Calculated properties

Compound, Space group, System, Method, Result
MoCo2, Fd-3m, -, MACE-MPA-0 (machine-learned potential), GH 91.62 GPa; VRH Young's modulus 237.8 GPa; elastic constant C11 311.7 GPa; elastic constant C12 138.3 GPa; elastic constant C44 95.08 GPa
cubic perovskite RbZnF3, Pm-3m, -1% biaxial strain in the (110) plane, DFT-PBEsol, computed minimum direct energy gap 5.219 eV
SnTaS2Te2, -, sheet, PBEsol+SOC, average DOS within approximately ±0.2 eV of the Fermi level 0.328 states/eV per atom
NaLaSn2O6, Fm-3m, at 12 GPa, hybrid DFT (HSE06), computed minimum direct energy gap 4.022 eV
Co5O8, F-43m, -, DFT-PBEsol, highest spin magnetic moment among all atomic sites 2.494 μB
ordered Cd0.5Hg0.5Se, P-4m2, -0.5% biaxial strain in the (001) plane, PBE+D3(BJ), "total energy per atom referenced to zero strain 0.153 meV atom⁻¹; average in-plane normal stress (+ tensile, − compressive) -0.171 GPa"
In2GeSiO7, Cm, +1% uniaxial strain along [010], DFT-PBEsol, unit-cell parameter a 6.580 Å; unit cell dimension b 8.858 Å; cell parameter along the c axis 4.833 Å; density 5.335 g cm⁻³; average nearest-neighbor distance 1.765 Å; smallest first-neighbour distance of silicon 1.612 Å
NiCu, P-6m2, -, PW91, formation energy per atom 0.03 eV per atom
InBiPF, -, sheet, hybrid DFT (HSE06), computed minimum direct energy gap 1.256 eV
In3Al3P2Sb4, P3m1, -, PET-MAD-S 1.6 (machine-learned potential), minimum optical phonon frequency ω_min at the Γ point (imaginary modes negative) 27.90 cm-1
tetragonal ZrOS, P4/nmm, +1% uniaxial strain along [110], DFT (r2SCAN), directionally averaged hole effective mass (harmonic mean) 0.485 m₀; total energy per atom referenced to zero strain 1.052 meV atom⁻¹; axial stress under uniaxial loading (tensile positive) 2.521 GPa
Be5Fe2Al4, C2/m, +2.4% biaxial strain in the (001) plane, DFT-PBE, unit-cell parameter a 7.716 Å; unit cell dimension b 4.477 Å; cell parameter along the c axis 7.727 Å; density 3.401 g cm⁻³; average nearest-neighbor distance 2.338 Å; smallest first-neighbour distance of aluminum 2.484 Å